{"formula": "Al(111) (clean surface)", "case": "surface Al atom (bonded to 9 Al, and to N of the adsorbate; 0.2 Å above the adsorbate-free surface's top heavy atom; one of 2 alike) beside intact adsorbed NH2, coverage 0.91 per nm²", "xc": "PBEsol ΔSCF on r²SCAN+rVV10 geometries", "remark": "its lab check passed, but had no case like this", "binding energy E_b of the aluminum 2p3/2 level with respect to the Fermi energy after calibration to one experimental line [eV]": 73.06, "Al 2p3/2 CLS relative to the substrate component [eV]": 0.42}
{"formula": "aqueous Si-O bond rupture in the Si(NHSiH₃)(OSiH₃)(OH)-OSiH₃ cluster model of Si oxynitride with F⁻ as the etching species", "case": "3 further explicit waters, etchant at 1 mol/L, associative path", "xc": "PBE0-D3(BJ)/SMD//B3LYP-D4", "remark": "this method missed its lab check", "free energy of the pre-reaction complex with respect to the isolated reactants at 25 °C [kJ/mol]": 21.5, "Gibbs free energy of the first transition state (Si-F bond formation) relative to the separated reactants at 25 °C [kJ/mol]": 44.5, "free energy ΔG of the reaction intermediate referenced to infinitely separated reactants (adduct, 25 °C) [kJ/mol]": 29.7, "Gibbs free energy of TS2 (Si–O bond cleavage) relative to the separated reactants at 25 °C [kJ/mol]": 70.3, "ΔG of the product complex vs. separated reactants (25 °C) [kJ/mol]": 29.9}